amorphous Ga-Zn mixed oxide with a molar Ga-to-Zn ratio of 2:1, Ga atom (bonded to 4 O; to 5 O without the defect; 1.76 Å from the defect) at an O vacancy (charge 0; the missing O was bonded to 2 Ga and 1 Zn; nearest metals Ga at 1.4 Å, Zn at 1.7 Å, Ga at 1.8 Å, Zn at 3.3 Å and Ga at 3.5 Å) by r2SCAN (remark: not checked against measurements; a learned potential made the glass; with the core hole its sign may differ) → initial-state Ga 1s core-level shift (CLS) from the mean Ga binding energy in the defect-free film 0.35 eV, initial-state ΔBE(Ga 1s) vs. the same atom without the defect 0.46 eV
amorphous oxide with a metal composition of In:Ga:Zn = 1:4:1, Ga atom (bonded to 5 O; 2.37 Å from the defect) at interstitial H (charge -1; as a hydroxyl; nearest metals Ga at 2.4 Å, Zn at 2.5 Å, Ga at 2.8 Å, In at 2.8 Å and Zn at 3.0 Å) by r2SCAN (remark: not checked against measurements; a learned potential made the glass; metals trap two of the electrons, and in HSE06 such forms are almost never as stable as charge +1; without the cell's charged background, about 0.2 eV higher per unit of positive charge; with the core hole its sign may differ) → initial-state Ga 1s core-level shift (CLS) from the mean Ga binding energy in the defect-free film -0.10 eV, initial-state ΔBE(Ga 1s) vs. the same atom without the defect -0.07 eV
amorphous Ga-Zn mixed oxide with a molar Ga-to-Zn ratio of 5:1, Ga atom (bonded to 4 O; 4.00 Å from the defect) at an O vacancy (charge 0; the missing O was bonded to 2 Ga and 1 Zn; nearest metals Ga at 1.3 Å, Zn at 1.8 Å, Ga at 2.4 Å, Ga at 2.9 Å and Zn at 3.5 Å) by r2SCAN (remark: not checked against measurements; a learned potential made the glass; with the core hole its sign may differ) → initial-state Ga 1s core-level shift (CLS) from the mean Ga binding energy in the defect-free film 0.13 eV, initial-state ΔBE(Ga 1s) vs. the same atom without the defect 0.37 eV
amorphous In-Ga oxide (In:Ga = 1:5), Ga atom (with a share of the trapped electrons; neighbours O at 1.87, 1.88 and 1.92 Å; nearest metal Ga at 2.41 Å; 2.88 Å from the defect) at interstitial H (charge -1; as a hydroxyl; nearest metals Ga at 2.6 Å, Ga at 2.7 Å, Ga at 2.8 Å, Ga at 2.9 Å and Ga at 3.0 Å) by r2SCAN (remark: not checked against measurements; a learned potential made the glass; metals trap two of the electrons, and in HSE06 such forms are almost never as stable as charge +1; includes a lasting rearrangement of the glass; without the cell's charged background, about 0.2 eV higher per unit of positive charge; with the core hole its sign may differ) → initial-state Ga 1s core-level shift (CLS) from the mean Ga binding energy in the defect-free film -0.16 eV, initial-state ΔBE(Ga 1s) vs. the same atom without the defect 0.13 eV